Simulation summary

PBE0-D3(BJ) gives the gas-phase reaction CH2Cl2 → CH2Cl + Cl a r(C-Cl), leaving ligand, reactant geometry of 1.763 angstrom, an overall Wiberg-Mayer bond order between the leaving ligand and the rest of the complex of 1.01, a relaxed force constant of the dissociating bond of 303 N/m, a net Bader charge on the leaving group in the reactant of -0.23 e and a De to unrelaxed fragments of 367 kJ/mol.